DFT results

uncovered Pt(111) substrate, one impact of a neutral 6.8 eV Xe atom, incident angle 45° (0° = normal), undeflected path 1.63 Å from one Pt and 1.95 Å from a second, both in the top layer, sample at 0 K, depths referenced to the topmost host atom, negative outward | r²SCAN molecular dynamics (remark: one trajectory, not a mean) | kinetic energy of the projectile at t = 1.3 fs: 6.85 eV | kinetic energy of the projectile at t = 24 fs: 6.90 eV | kinetic energy of the projectile at t = 44.4 fs: 6.93 eV | kinetic energy of the projectile at t = 64.8 fs: 6.85 eV | kinetic energy of the projectile at t = 85.5 fs: 6.44 eV | kinetic energy of the projectile at t = 107.2 fs: 5.41 eV
diamond cubic Si in Fd-3m, I on Si's site, charge +1, no free-carrier scattering | HSE06 (partly with r²SCAN force constants) + T-matrix and Boltzmann transport (remark: the same calculation in r2SCAN missed its lab check on dopants that give free carriers; rough, as it's largely extrapolated to long waves; rough, as its electronic state depends on the k-points) | κL at 300 K with 1 × 10²¹ defects/cm³: 18.0 W/m·K
SiBrN(CH3)2 adsorbed on Si-terminated tetragonal MoSi2(112) | r²SCAN+rVV10//rev-vdW-DF2 (remark: the same calculation in rev-vdW-DF2 missed its lab check) | E_f vs. CH₄(g), NH₃(g), SiH₄(g), HBr(g) and H₂(g): -0.45 eV
low-density amorphous structure of InGaZnO₄ at 5.53 grams per cubic centimetre, O atom (bonded to 2 In and 2 Zn at 1.92 to 2.23 Å), undefected host, quenched structure no. 3 | r²SCAN with semicore states (remark: such values missed their lab check; a learned potential made the glass) | ¹⁷O quadrupole coupling C_Q (eQV_zz/h): -1.33 MHz